First-principles data

La₄P₂SeCl (space group P2/m)
functional: r²SCAN+rVV10
product of resistivity and electron mean free path along the least favourable axis: 35.5 ×10⁻¹⁶ Ω m²

CaSb3 (space group C2/m)
functional: r²SCAN+rVV10
ε_2 at 0.5 eV excluding the intraband (Drude) term: 10
ε_2 at 0.75 eV excluding the intraband (Drude) term: 12
ε_2 at 1 eV excluding the intraband (Drude) term: 10
ε_2 at 1.25 eV excluding the intraband (Drude) term: 17
ε_2 at 1.5 eV excluding the intraband (Drude) term: 21
ε_2 at 2 eV excluding the intraband (Drude) term: 27

HfCuAuAl intermetallic (space group F4̄3m)
functional: r²SCAN
K_0: 154 GPa

Ti₄TaIr intermetallic (space group C2/m)
functional: r²SCAN
d(log moment)/d(log volume): 3.90
incompressibility K: 162 GPa

C5H4N4O (space group P21/c)
functional: r²SCAN+rVV10
energy above the ground-state hull: 407 meV per atom
cohesive energy E_c: 4.92 eV atom⁻¹
mass density: 1.71 g cm⁻³

VCrB2 (space group Amm2)
functional: r²SCAN
product of resistivity and electron mean free path along the least favourable axis: 11.0 ×10⁻¹⁶ Ω m²

Ni9Sn2S2 (space group I-4m2)
functional: r²SCAN
reflectivity at 450 nm: 49 %
reflectivity at 550 nm: 61 %
reflectivity at 633 nm: 69 %
reflectivity at 650 nm: 69 %

Ti3Ru4Sn (space group Pmmm)
functional: r²SCAN
unscreened free-carrier plasma energy ħω_p: 2.20 eV
lowest bare plasma energy over all polarisations: 1.65 eV
lowest plasmon energy ħω_pl: 15.03 eV
solar absorptance α_s (opaque): 44 %
daylight transmission at 10 nm thickness: 11 %
bandwidth of hyperbolic dispersion: 0.00 eV

europium indium bromide EuInBr₃ (space group Cmcm)
functional: r²SCAN+rVV10 shifted to the HSE06 gap
calculated absorption onset energy minus bandgap: 0.15 eV
direct absorption edge (α = 10 μm⁻¹): 3.29 eV
α_direct at λ = 589 nm: 0.00 per μm
theoretical maximum power conversion efficiency of a 0.5 μm thick solar cell from direct absorption: 8.5 %

Sr₂MgAg₂ intermetallic (space group C2/c)
functional: r²SCAN
enthalpy of formation: -0.25 eV atom⁻¹

calcium palladium oxide CaPd₃O₆ (space group Cmmm)
functional: HSE
calculated E_g: 1.20 eV

C₁₀H₆Cl₄O₂P₂ (space group P2₁)
functional: r²SCAN+rVV10
electron effective mass along a direction 9° from [101]: 4.2 m0
electron effective mass along a direction 6° from [101̄]: 22 m0
electron effective mass along b: 39 m0

Ga2TeS4 (space group I4/m)
functional: r²SCAN+rVV10
average Bader charge of Ga: 1.30 e
average Bader charge of Te: 0.69 e
average Bader charge of S: -0.82 e

BaC₂O₄·2H₂O (space group P2₁/c)
functional: r²SCAN+rVV10
5p-projected electron count per Ba site in the occupied bands: 6.0
occupied Ba 5p band centre relative to the VBM: -10.10 eV
1s-projected electron count per H site in the occupied bands: 0.4
occupied H 1s band centre relative to the VBM: -6.66 eV
2p-projected electron count per C site in the occupied bands: 1.9
occupied C 2p band centre relative to the VBM: -6.14 eV

ScGe (space group I41/amd)
functional: r²SCAN
real part of the relative permittivity at 633 nm: 5.5
dielectric loss factor ε″ at 633 nm wavelength: 18

Ag₂SbTe (space group Amm2)
functional: r²SCAN
D(E_F) with spin-orbit interaction: 0.34 per eV per atom

vanadium nickel phosphide VNiP (space group Pnma)
functional: r²SCAN
elastic stiffness C44: 109 GPa
elastic stiffness C55: 110 GPa
elastic stiffness C66: 134 GPa

SrRu₂Ga₃ intermetallic (space group Cmcm)
functional: r²SCAN
L*: 76
CIELAB a* (+ red, − green): 2
b*: 15
chroma (C*_ab): 15

tantalum nickel boride Ta₂Ni₃B₂ (space group Cmmm)
functional: r²SCAN
ε_2 at 0.5 eV excluding the intraband (Drude) term: 73
ε_2 at 0.75 eV excluding the intraband (Drude) term: 52
ε_2 at 1 eV excluding the intraband (Drude) term: 45
ε_2 at 1.25 eV excluding the intraband (Drude) term: 37
ε_2 at 1.5 eV excluding the intraband (Drude) term: 33
ε_2 at 2 eV excluding the intraband (Drude) term: 24

TiTa₃Mo intermetallic (space group Cm)
functional: r²SCAN
V_zz(Ti): -1.05 ×10²¹ V/m²
Ti quadrupolar asymmetry parameter η_Q: 0.49
magnitude of the Ti quadrupole coupling constant: 6.26 MHz
highest nuclear quadrupole resonance frequency of titanium: 1.31 MHz
V_zz(Mo): 1.84 ×10²¹ V/m²
Mo quadrupolar asymmetry parameter η_Q: 0.98

SrCa10Mg2 (space group Fmmm)
functional: r²SCAN
mean Sr Bader volume: 31.7 Å^3
mean Ca Bader volume: 33.4 Å^3
mean Mg Bader volume: 66.0 Å^3

VAu2Zn (space group P4/mmm)
functional: r²SCAN
modulus of the V atomic spin moment with SO coupling: 2.16 μ_B

MnCo₂Al₃ intermetallic (space group P4/mmm)
functional: r²SCAN
unscreened free-carrier plasma energy ħω_p: 3.58 eV
lowest bare plasma energy over all polarisations: 1.51 eV
lowest plasmon energy ħω_pl: 20.00 eV
solar absorptance α_s (opaque): 48 %
daylight transmission at 10 nm thickness: 31 %
bandwidth of hyperbolic dispersion: 0.00 eV

ScPt intermetallic (space group Cmcm)
functional: r²SCAN
ε_2 at 0.5 eV excluding the intraband (Drude) term: 49
ε_2 at 0.75 eV excluding the intraband (Drude) term: 32
ε_2 at 1 eV excluding the intraband (Drude) term: 22
ε_2 at 1.25 eV excluding the intraband (Drude) term: 20
ε_2 at 1.5 eV excluding the intraband (Drude) term: 16
ε_2 at 2 eV excluding the intraband (Drude) term: 18